DFT results

CsCu$_5$Se$_3$ [Pmma], ion: Cu, by: vacancy, directions: 1 by r2SCAN (on a learned potential's structures, which DFT didn't relax again where its forces were small, with any size correction from that potential's own relaxations) -> E$_m$(V_Cu) along the lowest-barrier path 0.39 eV